Simulation summary

W substituting for Cu at the Σ5 (310)[001] symmetric tilt grain boundary in θ-CuAl2, Γ = 1/0.91 atoms/nm²; r²SCAN (remark: not checked against measurements); Rice-Wang change in the work of separation per solute atom (negative if embrittling) (solute left where the cleavage finds it) 0.26 eV; change in the work of separation per area (solute left where the cleavage finds it) 0.05 J/m²; free-surface segregation energy from a substitutional site in bulk CuAl2 (negative if bound) (solute left where the cleavage finds it) -0.04 eV
hydroxylated alpha-Al2O3 (0001) surface with 15.3 bridging OH groups per square nanometre, reaction O-H* + Hf(NEtMe)4 → O-Hf(NEtMe)3* + HNEtMe (first ligand exchange), 1.37 nm² simulation cell; RPBE//r²SCAN+rVV10 (remark: not checked against measurements; includes a rearrangement after desorption; other bonds change too); desorption energy of the gaseous product -1.82 eV
Si-doped monoclinic Hf0.5Zr0.5O2 (P21/c) with 6.25% of cation sites substituted, in-plane lattice fixed to the polar phase's (001) plane at +2% biaxial strain, most stable orientation of this phase, one Hf15Zr15Si2O64 special quasirandom structure; r²SCAN+rVV10 (remark: not checked against measurements); mean static permittivity (at fixed strain) 18.1; static permittivity normal to the film (at fixed strain, with its long axis in the film's plane and its twofold axis in the film's plane) 20.1; mean optical permittivity 4.62; lowest principal static permittivity (at fixed strain) 15.6; middle principal static permittivity (at fixed strain) 18.5; highest principal static permittivity (at fixed strain) 20.4
NH2/H-terminated Si(100)-(2×1) (one of each per dimer, all NH2 on the same side of the dimer row), Cl atom (in ClH2Si; bonded to Si) of reacted SiH2Cl2 (split into ClH4NSi (with NH2 from the slab, with no bond to the surface) and Cl (on Si)), areal coverage of 0.85 per square nanometer; r²SCAN ΔSCF on r²SCAN+rVV10 geometries (remark: its lab check passed, but had no case like this; other products may be lower); core-level Cl 2p3/2 binding energy (from the vacuum level of the adsorbate-free surface, calibrated to one measured line) 203.95 eV
gas-phase dissociative ionization e⁻ + AlMe3(NH3) → AlMe2(NH3)⁺ + CH3 + 2 e⁻; r²SCAN-D4//ωB97X-D3(BJ) (remark: not checked against measurements); thermochemical threshold energy at 0 K 8.38 eV
wurtzite AlN (space group P63mc), Y on Al's site next to a vacancy of Al, in its lowest form at each charge; r²SCAN (remark: its two charges lie on unlike sites or axes; not checked against measurements); transition level above valence band (-2/-3) 2.43 eV; pressure coefficient of the transition level's height above the valence band (-2/-3) 21 meV/GPa; pressure coefficient of the transition level's depth below the conduction band (-2/-3) 21 meV/GPa
product complex of the gas-phase reaction Hf(CH3O)(MeCp)2(CH3) + Si(NH2)4 → Hf(MeCp)2(CH3)(NH2) + Si(NH2)3(OCH3), singlet; second reactant: a molecular model of an amino group; surface modeled: silicon nitride; ωB97X-D3(BJ); entropy at 298 K and 1 bar relative to the separated reactants -170.8 J/(mol K); total Hirshfeld charge on the first reactant's atoms 0.03 e
gas-phase DEA channel WO2(NH2) + e⁻ → WO2⁻ + NH2; r²SCAN-D4//ωB97X-D3(BJ) (remark: not checked against measurements); thermochemical threshold energy at 0 K 2.52 eV
Mo(CO)6* → Mo(CO)5* + CO* on Mo(110) precovered with 4.6 H atoms/nm², periodic surface cell of 1.75 square nanometres; harmonic transition-state theory on r²SCAN+rVV10//rev-vdW-DF2 (remark: the same calculation in rev-vdW-DF2 missed its lab check on clean surfaces' barriers; may be too fast, as any rise to the separated fragments isn't counted); log10 of the forward rate constant in s⁻¹ (200 °C) 11.9; log10 of the forward rate constant in s⁻¹ (300 °C) 12.0; log10 of the forward rate constant in s⁻¹ (400 °C) 12.1; log10 of the reaction probability per collision from the gas (300 °C, if the layer doesn't block it) 0.0
hydroxyl-terminated monoclinic HfO2(-111) with 2.3 terminal and 2.3 bridged OH per nm², band of the torsion of OH bonded to Hf (one mode per cell) at the reacting site before the step O-H* + HfBr4 → O-HfBr3* + HBr, slab model with a cell area of 1.3 nm²; GGA-PBEsol (remark: such values missed their lab check in r2SCAN+rVV10); harmonic wavenumber 538 cm-1
aqueous Si-O scission with NH2O⁻ as the etching species (Si(OH)3-OSiH3 cluster for SiO2), 3 additional explicit H₂O, etchant at 1 mol L⁻¹, associative reaction path; r²SCAN-D4/SMD//B3LYP-D4 (remark: this method missed its lab check; the change with temperature is unreliable); log10 of the Eyring rate per bond in s⁻¹ (80 °C, 1 mol/L of etchant) 3.8
the reaction [NiCl2]2(g) + 7/5 Si2H6(g) → Ni2Si(s) + 2/5 SiHCl3(g) + 7/5 SiCl2(g) + 4 H2(g); r²SCAN+rVV10//rev-vdW-DF2 (remark: this method missed its lab check, putting depositions too far uphill); electronic reaction energy -3.89 eV; reaction free energy with each gas at 1 bar (200 °C) -5.61 eV; reaction free energy with each gas at 1 bar (300 °C) -5.92 eV; reaction free energy with each gas at 1 bar (400 °C) -6.24 eV
amorphous gallium zinc oxide with an atomic Ga:Zn ratio of 1:1, O atom (bonded to 2 Ga and 1 Zn; 3.85 Å from the defect) at interstitial H (charge +1; as a hydroxyl; nearest metals Ga at 2.4 Å, Ga at 2.5 Å, Ga at 2.5 Å, Zn at 2.6 Å and Zn at 2.7 Å); LAK on r²SCAN geometries (remark: such values missed their lab check; a learned potential made the glass); quadrupole coupling C_Q of ¹⁷O 5.57 MHz
substitutional B on the Si site at the Σ3 (112)[1-10] symmetric tilt grain boundary in CoSi2 (fluorite structure), Γ = 1/1.04 atoms/nm²; GGA-PBEsol (remark: not checked against measurements); segregation energy from a substitutional site in bulk CoSi2 (negative if bound) (most stable site) -0.92 eV
Hf0.5Zr0.5O2 in the polar orthorhombic Pca2_1 structure with Gd replacing 6.25% and Ti replacing 3.12% of the cations, charge-balanced by vacancies on 1.56% of the O sites, σ = 0, Zr15Hf14Gd2TiO63 SQS (one configuration), homogeneous P reversal through P4_2/nmc; r²SCAN+rVV10; mean travel of the anions relative to the cations 0.525 Å; effective charge of an anion over its travel -1.96 e
Br⁻ formation from gaseous ZnClBr by electron-induced ion-pair dissociation, leaving ZnCl⁺; ωB97M-V//ωB97X-D3(BJ) (remark: not checked against measurements); thermochemical threshold energy at 0 K 9.45 eV
low-density a-InGaZnO4 (ρ = 4.75 g/cm³), Zn atom (bonded to 4 O; 3.20 Å from the defect) at an O vacancy holding one H (charge -1; as H on metal; the missing O was bonded to 1 In and 3 Zn; nearest metals Zn at 1.7 Å, In at 2.0 Å, Zn at 2.3 Å, Zn at 3.1 Å and Zn at 3.2 Å); r²SCAN (remark: such values missed their lab check; a learned potential made the glass; it may ionize in a larger cell; metals trap two of the electrons, and in HSE06 such forms are almost never as stable as charge +1); quadrupole coupling C_Q of ⁶⁷Zn 13.6 MHz; field-gradient asymmetry η 0.74
F on O's site in amorphous In-Ga oxide (In:Ga = 1:1), at an O site originally bonded to Ga at 1.83 Å, In at 2.09 Å, In at 2.10 Å, Fermi level at the conduction band minimum, against ½F2 and ½O2; HSE06 (relaxed in HSE06) (remark: a learned potential made the glass; not checked against measurements; one site in one model); formation energy (charge +1) -0.52 eV
amorphous In-Ga-Zn oxide (In:Ga:Zn = 2:1:1), O atom (bonded to 2 In, 1 Ga and 1 Zn at 1.96 to 2.16 Å), defect-free, quenched sample 2; r²SCAN (remark: such values missed their lab check; a learned potential made the glass); quadrupole coupling C_Q of ¹⁷O -2.44 MHz; field-gradient asymmetry η 0.88
Ti5Si3(0001) slab with one P atom substituted at the Ti site 0.2 Å below its Si/Ti-terminated surface, P does not stay on-site when relaxed; RPBE on rescaled rev-vdW-DF2 geometries (remark: the same calculation in rev-vdW-DF2 missed its lab check on pure metals); substitution energy (P taken from gaseous PH3 minus 3/2 H2, Ti returned to solid Ti) -0.09 eV; segregation energy (from the like site 5.1 Å deep, negative if this site is favored) -1.44 eV
HfZrO4 (space group Pc), Mg on Hf's site, polar orthorhombic phase, Hf and Zr in alternate (001) planes, charge -1, spin 1/2, about C1 symmetry, nucleus: O with 1 Hf at 1.99 Å, 1 Zr at 2.08 Å and 1 Mg at 2.16 Å, 2.67 Å from the atom with the most spin; DD-PBE0 on HSE06 geometries; isotropic ¹⁷O hyperfine coupling a -6.50 MHz; axial ¹⁷O hyperfine coupling b (A∥ = a + 2b) -7.30 MHz; quadrupole coupling eQVzz/h of ¹⁷O -0.88 MHz; net spin on the atom (in its Voronoi cell) 0.041 electrons
sinoite (Si2ON2), interstitial Co; r²SCAN (remark: this charge state isn't settled); distance from the Co atom to its nearest neighbour, N (charge -1) 1.93 Å
Cl on O's site in amorphous In-Zn oxide (In:Zn = 2:1), mean over sites, Fermi level at the conduction band minimum, against ½Cl2 and ½O2; r²SCAN (remark: a learned potential made the glass; not checked against measurements; the sites that gave a value needn't be typical; some sites trap no further electrons; some of its traps are shallow in r2SCAN, and may ionise in a larger cell); formation energy (charge -1) 3.10 eV
AlH3(ads) on IrAl(110) with Al/Ir termination; detailed balance with unit sticking on r²SCAN+rVV10//rev-vdW-DF2 (remark: the same calculation in rev-vdW-DF2 missed its lab check on binding energies; a bond is so stretched that an adsorbate may be little more than its pieces); log10 of the desorption rate constant in s⁻¹ (200 °C) -29.0; log10 of the desorption rate constant in s⁻¹ (300 °C) -21.2; log10 of the desorption rate constant in s⁻¹ (400 °C) -15.7